First-principles data

With r2SCAN, we obtain for elemental silver (Fm-3m) (in tension along [100], other stresses relaxed) (remark: past the first instability in r2SCAN) a length of the most stretched Ag–Ag bond at 42.5% tensile strain of 3.494 Å.